Crystal & Space group & System & Method & Remark & Result \\
\hline
BaHAt & P4/nmm, #129 & neutral $\mathrm{Va_{Ba}}$, 24-atom cell, from the pure elements & HSE06 & doubtful: it includes the strain energy of another functional's geometry & formation energy 7.61 eV \\
ScGaAlN3 & P63mc & C substituting for N (next to 3 Al and 1 Sc), 1 in 18 & r2SCAN & - & computed widest gap near the Fermi level 1.700 eV; computed gap between filled and empty levels 1.326 eV \\
(010)-oriented AlCu$_{2}$Ba surface & Pmmn, #59 & 10.4 Å film & HSE06 & doubtful & density of states within about 0.2 eV of the Fermi level 0.343 states/eV per atom \\
Pt$_{3}$Mo & I4/mmm, #139 & - & PBEsol & - & density of states within about 0.4 eV of the Fermi level 0.783 states/eV per atom \\
cubic Laves phase Co$_{2}$Ti & - & $\mathrm{As_{Co}}$, 1 in 16 & r2SCAN & - & lattice constant a 6.607 Å; mean distance from the doped site to its 6 nearest neighbours 2.352 Å; change in volume per atom 1.279 % \\
Y3TaPt12 & P4/mmm & neutral Ta-on-Y antisite (site 2 of 2), 32-atom cell, from the pure elements & PBEsol & - & formation energy 1.17 eV \\
(10$\bar{1}$0)-oriented InAg surface & P6/mmm, #191 & 13.1 Å film & PBEsol & doubtful & density of states within about 0.2 eV of the Fermi level 0.384 states/eV per atom \\
MoRuIr6Co4 & P-1 & - & PBEsol & - & density 16.97 g/cm³; mean distance to the nearest neighbour 2.585 Å; lattice constant a 4.524 Å; lattice constant b 5.328 Å; lattice constant c 6.972 Å; mean distance from Ru to its 12 nearest neighbours 2.607 Å \\
ZrCo4Au & F-43m & Al substituting for Co, 1 in 16 & HSE06 & doubtful & net spin moment of the cell 25.97 μB \\
(111)-oriented NiRh$_{3}$ surface & Pm$\bar{3}$m, #221 & 8.6 Å film & r2SCAN & doubtful: it includes the strain energy of another functional's geometry & surface energy 2.04 J/m² \\
(11$\bar{2}$0)-oriented Zn$_{2}$CdS$_{2}$Se surface & R3m, #160 & 7.9 Å film & LDA & - & computed smallest direct gap 1.824 eV \\
Al$_{8}$Cu$_{2}$Co$_{3}$ & Cmmm, #65 & $\mathrm{Ir_{Co}}$ (8-fold site), 1 in 6 & r2SCAN & - & substitution energy -1.41 eV \\
(100)-oriented Ni$_{3}$W surface & I4/mmm, #139 & 5.3 Å film & r2SCAN & - & work function 4.85 eV \\
(110)-oriented Cu$_{7}$Rh$_{3}$ surface & C2/m, #12 & 14.1 Å film & WC & doubtful: it includes the strain energy of another functional's geometry & surface energy 2.41 J/m² \\
(101)-oriented Pd$_{4}$RhTi$_{5}$ surface & P4/mmm, #123 & 8.4 Å film & r²SCAN-L & - & computed band gap 0.00 eV \\
PbSr$_{3}$Te$_{4}$ & P4/mmm, #123 & neutral $\mathrm{Sr_{i}}$, 32-atom cell, from the pure elements & r2SCAN & - & formation energy -0.67 eV \\
TaIrCo & P63/mmc & (10-10) surface, 3.7 Å film & r2SCAN & - & surface energy 2.63 J/m² \\
MgC2O4 & P21/c & Li substituting for Mg, 1 in 4 & DD-r²SCANH & doubtful & computed widest gap near the Fermi level 4.191 eV \\
Y$_{2}$C electride & R$\bar{3}$m, #166 & neutral $\mathrm{O_{i}}$, 36-atom cell, C-rich & PBEsol & - & formation energy -5.99 eV \\
Pt$_{4}$WMoSi$_{6}$ & Pm, #6 & - & MS0 & - & computed band gap 0.00 eV \\
(110)-oriented In$_{4}$Ni$_{3}$ surface & C2/m, #12 & 3.9 Å film & r²SCAN+rVV10 & doubtful & density of states within about 0.2 eV of the Fermi level 0.581 states/eV per atom \\
Ca$_{4}$LiB$_{3}$N$_{6}$ & Im$\bar{3}$m, #229 & neutral $\mathrm{H_{i}}$, 28-atom cell & WC & - & computed widest gap near the Fermi level 1.341 eV; computed gap between filled and empty levels 0.024 eV \\
(11$\bar{2}$0)-oriented VHf$_{2}$CN$_{2}$ surface & P3m1, #156 & 4.7 Å film & HSE06 & - & density of states within about 0.2 eV of the Fermi level 0.298 states/eV per atom \\
MnGeSe$_{4}$ & P2/m, #10 & 2D slab, 2 layers & rVV10 & - & work function 5.59 eV \\
AgCu3 & R-3m & Li substituting for Ag, 25% Li & mBEEF & - & density of states within about 0.4 eV of the Fermi level 0.283 states/eV per atom \\
GaPt$_{3}$Ba$_{2}$ & Pmm2, #25 & neutral $\mathrm{Va_{Pt}}$ (next to 3 Pt), 24-atom cell, from the pure elements & HSE06 & doubtful: it includes the strain energy of another functional's geometry & formation energy 0.88 eV \\
(100)-oriented AcHO$_{2}$ surface & P2$_{1}$, #4 & 17.0 Å film & HSE06 & - & surface energy 0.47 J/m² \\
Rh$_{3}$HfGe$_{2}$ & P6$_{3}$/mmc, #194 & $\mathrm{Ta_{Hf}}$, 1 in 6 & PBEsol & - & substitution energy 1.48 eV \\
Fe$_{2}$Ge$_{3}$ & P$\bar{4}$c2, #116 & neutral $\mathrm{Va_{Ge}}$ (4-fold site), 40-atom cell, Ge-rich & PBEsol & - & formation energy 3.10 eV \\
MoTiS$_{4}$ & P$\bar{6}$m2, #187 & - & LDA & doubtful: the average over energy may be far from the value at the Fermi level itself, and can even change the other way & density of states within about 0.4 eV of the Fermi level 0.295 states/eV per atom \\
Sc$_{2}$MgGe$_{2}$ & P4/mbm, #127 & - & PET-OMat-S (machine-learned potential) & - & shear modulus (Hill average) 54.22 GPa; Young's modulus (Hill average) 133.5 GPa; elastic constant C11 140.2 GPa; elastic constant C12 44.52 GPa; elastic constant C13 63.58 GPa; elastic constant C33 121.5 GPa \\
(010)-oriented Sn$_{3}$GeSi$_{2}$ surface & Cm, #8 & 8.5 Å film, hydrogen-capped & PBEsol & - & electron affinity 3.54 eV \\